Computed values

## mullite-type BiMn₂O₅
HSE06 results
formation energy: -1.61 eV per atom

## (101̄0)-oriented CGeTi₂ MAX phase surface
r2SCAN results
work function: 4.05 eV

## AlFeH₆Li (R3)
r2SCAN results
magnetic moment: 0.00 μB per atom

## half-Heusler LiMgSb
diffusion Monte Carlo on cohesion (with LDA's fixed nodes) results
cohesive energy by diffusion Monte Carlo: 2.61 eV per atom